First-principles data

LaF3 surface with (0001) orientation, ligand transfer F* + GaCl3 → Cl* + GaFCl2, which hands Cl to a top La atom (originally bonded to 9 F), simulation cell with a 1.33 nm² cross-section parallel to the surface | r2SCAN+rVV10 (remark: not checked against measurements) | ΔE of the deepest bound state found vs. the separated reactants -1.92 eV | ΔE (most strongly bound state found → separated products) 2.11 eV
(0001) surface of fluorinated α-Al2O3, 10.2 F atoms/nm², ligand transfer F* + SiCl3(CH3) → Cl* + SiFCl2(CH3), which hands Cl to a top Al atom (originally bonded to 2 O and 2 F), simulation cell with a 1.37 nm² cross-section parallel to the surface | ωB97M-V//r2SCAN+rVV10 (remark: not checked against measurements; the starting site has a lower form) | ΔE of the deepest bound state found vs. the separated reactants -1.10 eV | ΔE (most strongly bound state found → separated products) 0.77 eV
β-phase ZrF4(100), ligand transfer F* + AlCl(CH3)2 → Cl* + AlF(CH3)2, which hands Cl to a top Zr atom (originally bonded to 6 F), simulation cell with a 1.54 nm² cross-section parallel to the surface | HSE06-D3(BJ)//r2SCAN+rVV10 (remark: not checked against measurements) | ΔE of the deepest bound state found vs. the separated reactants -1.84 eV | ΔE (most strongly bound state found → separated products) 1.87 eV
fluorinated wurtzite ZnO (10-10) surface with an F coverage of 11.9 nm⁻², ligand transfer F* + TaCl5 → Cl* + TaFCl4, which hands Cl to a top Zn atom (originally bonded to 4 F and 1 O), simulation cell with a 1.34 nm² cross-section parallel to the surface | ωB97M-V//r2SCAN+rVV10 (remark: not checked against measurements; the surface is metastable, as it has a lower form) | ΔE of the deepest bound state found vs. the separated reactants -2.62 eV | ΔE (most strongly bound state found → separated products) 1.78 eV
ScF3(100) at its fivefold site, ligand transfer F* + SiCl3(CH3) → Cl* + SiFCl2(CH3), which hands Cl to a top Sc atom (originally bonded to 5 F), 1.62 nm² cell | rev-vdW-DF2//r2SCAN+rVV10 (remark: not checked against measurements) | ΔE of the deepest bound state found vs. the separated reactants -1.11 eV | ΔE (most strongly bound state found → separated products) 0.78 eV
surface-fluorinated β-Ga2O3(010), 11.6 F nm⁻², ligand transfer F* + CCl4 → Cl* + CFCl3, which hands Cl to a top Ga atom (originally bonded to 3 F and 2 O), simulation cell with a 1.37 nm² cross-section parallel to the surface | r2SCAN+rVV10 (remark: not checked against measurements; the surface is metastable, as it has a lower form) | ΔE of the deepest bound state found vs. the separated reactants -1.25 eV
HfF4 surface with (100) orientation, ligand transfer F* + CCl4 → Cl* + CFCl3, which hands Cl to a top Hf atom (originally bonded to 6 F), simulation cell with a 1.52 nm² cross-section parallel to the surface | HSE06-D3(BJ)//r2SCAN+rVV10 (remark: not checked against measurements) | ΔE of the deepest bound state found vs. the separated reactants -0.47 eV | ΔE (most strongly bound state found → separated products) 0.44 eV
MgF2 surface with (110) orientation, ligand transfer F* + SiHCl(CH3)2 → Cl* + SiHF(CH3)2, which hands Cl to a top Mg atom (originally bonded to 5 F), simulation cell with a 1.58 nm² cross-section parallel to the surface | rev-vdW-DF2//r2SCAN+rVV10 (remark: not checked against measurements) | ΔE of the deepest bound state found vs. the separated reactants -1.06 eV